Calculations on amorphous Be0.9Ga0.1O1.05 on GaN with r²SCAN (remark: a learned potential made the glass) yield an insulator density of 2.756 g/cm³ and an insulator's optical permittivity of 2.711.
Calculations on amorphous Hf0.6La0.4O1.54N0.17 on 4H-SiC with r²SCAN (remark: a learned potential made the glass) yield an insulator density of 7.912 g/cm³ and an insulator's optical permittivity of 4.410.
Calculations on amorphous Si0.6B0.4O0.72N0.72 on GaN with r²SCAN (remark: a learned potential made the glass) yield an insulator density of 2.276 g/cm³ and an insulator's optical permittivity of 2.760.
Calculations on amorphous La0.8Al0.2O1.29N0.14 on GaN with r²SCAN (remark: a learned potential made the glass) yield an insulator density of 5.644 g/cm³ and an insulator's optical permittivity of 4.203.
Calculations on amorphous B0.8Ti0.2O1.6 on 4H-SiC with r²SCAN (remark: a learned potential made the glass) yield an insulator density of 1.938 g/cm³ and an insulator's optical permittivity of 2.440.
With r²SCAN, we obtain for amorphous Ho0.7Hf0.3O1.65 on 4H-SiC (remark: a learned potential made the glass) an insulator density of 8.696 g/cm³ and an insulator's optical permittivity of 3.855.
Calculations on amorphous Si0.7Ti0.3O2 on monolayer MoS2 with r²SCAN (remark: a learned potential made the glass; this method failed its lab check) yield an insulator density of 2.359 g/cm³ and an insulator's optical permittivity of 2.533.
Calculations on amorphous Si0.8La0.2O1.9 on Ge with r²SCAN (remark: a learned potential made the glass; this method failed its lab check) yield an insulator density of 3.149 g/cm³ and an insulator's optical permittivity of 2.517.